{"formula": "Cs2HgTe2", "sg": "Ibam", "xc": "HSE06", "V/N [Å³ per atom]": 47}
{"formula": "Au4La", "sg": "I4/mmm", "xc": "vdW-DF", "V/N [Å³ per atom]": 23}
{"formula": "PdSrTe", "sg": "P-6m2", "xc": "r2SCAN", "V/N [Å³ per atom]": 27}
{"formula": "Mg2NbN3", "sg": "C2/c", "xc": "optB88-vdW", "V/N [Å³ per atom]": 13}
{"formula": "ordered SrPtAl1.5Ga0.5Si", "sg": "C2", "xc": "r2SCAN", "V/N [Å³ per atom]": 20}
{"formula": "Au2PdSb2Sn2", "sg": "C2/m", "xc": "r2SCAN", "V/N [Å³ per atom]": 23}
{"formula": "Fe5Ge3", "sg": "Im-3m", "xc": "PET-OMat-S (machine-learned potential)", "V/N [Å³ per atom]": 12}
{"formula": "GaHfPt6", "sg": "P4/mmm", "xc": "HISS", "V/N [Å³ per atom]": 15}
{"formula": "Co4NiV", "sg": "C2/m", "xc": "SevenNet-0 (machine-learned potential)", "V/N [Å³ per atom]": 11}
{"formula": "ordered Sc4Se2.5S0.5", "sg": "Immm", "xc": "MACE-MPA-0 (machine-learned potential)", "V/N [Å³ per atom]": 21}
{"formula": "Cs3Po4Ta", "sg": "I-43m", "xc": "PBEsol", "V/N [Å³ per atom]": 49}
{"formula": "Ge6Nb2V", "sg": "C222", "xc": "PET-OMat-S (machine-learned potential)", "V/N [Å³ per atom]": 16}